{"formula": "Sr5Ba3Si16", "sg": "Pm, No. 6", "xc": "PET-OMAD-S (machine-learned potential)", "shear modulus (Hill average) [GPa]": 19.03, "Young's modulus (Hill average) [GPa]": 48.19, "highest zone-centre vibration of the computed cell [cm⁻¹]": 485.2, "energy of mixing from BaSi2 and SrSi2 in the Pnma structure [meV/atom]": 22.65, "Poisson's ratio (Hill average)": 0.266, "longitudinal speed of sound in a polycrystal [km/s]": 4.147}